DFT results

Calculations on K2MgZrSeS3 (space group Pm) with DFT-r2SCAN (remark: doubtful) yield a directionally averaged hole effective mass (harmonic mean) of 0.804 m_e.
With vdW-DF-cx, we obtain for KNa₂Au₃P₂ (space group R3̄m) a directionally averaged hole effective mass (harmonic mean) of 0.208 m_e.
Calculations on rutile HfO₂ (space group P4₂/mnm) with DFT-r2SCAN yield a directionally averaged hole effective mass (harmonic mean) of 1.927 m_e.
Calculations on LuTlPo₂ (space group R3̄m) with WC yield a directionally averaged hole effective mass (harmonic mean) of 0.125 m_e.
Calculations on MgCdZn2Te4 (space group R3m) with DFT (LDA) yield a directionally averaged hole effective mass (harmonic mean) of 0.222 m_e.
Calculations on CrPO₅ (space group P4/n) with DFT (LDA) (remark: doubtful) yield a directionally averaged hole effective mass (harmonic mean) of 4.779 m_e.
Calculations on a nanosheet of HfSHBr (space group R3m) (layer count 2) with DFT (LDA) yield a directionally averaged hole effective mass (harmonic mean) of 0.589 m_e.
With rev-vdW-DF2, we obtain for Sr₇PbO₈ (space group Fm3̄m) a directionally averaged hole effective mass (harmonic mean) of 0.869 m_e.
With DFT-PBEsol, we obtain for corundum-type Mg₄Ta₂O₉ (remark: doubtful) a directionally averaged hole effective mass (harmonic mean) of 2.724 m_e.
With WC, we obtain for ordered Cd₀.₄Zn₀.₆S₀.₆Se₀.₄ (space group Imm2) a directionally averaged hole effective mass (harmonic mean) of 0.304 m_e.
Calculations on Zn₃CdHg₂O₆ (space group Cm) with DFT-HSE06 (remark: doubtful) yield a directionally averaged hole effective mass (harmonic mean) of 1.234 m_e.
With MS1, we obtain for Y4N2STe2 (space group C2/m) a directionally averaged hole effective mass (harmonic mean) of 0.382 m_e.
With DFT-r2SCAN, we obtain for KTlSe₃ (space group Cmc2₁) a directionally averaged hole effective mass (harmonic mean) of 0.929 m_e.
With rMS-RPBEl, we obtain for Ag2Al2STe3 (space group C2) a directionally averaged hole effective mass (harmonic mean) of 0.340 m_e.
With DFT (LDA), we obtain for a sheet of Ga2TeS (space group P-3m1) (2 layers) a directionally averaged hole effective mass (harmonic mean) of 0.161 m_e.
With LAK, we obtain for TaSe₂H (space group R3m) a directionally averaged hole effective mass (harmonic mean) of 0.806 m_e.